Computed values

Compound	Symmetry	System	Method	Lowest q = 0 optical phonon frequency ν_opt (minus sign if imaginary) [cm^-1]
GaBP2	R3m	-1% uniaxial strain along [0001]	DFT (PBEsol)	120.7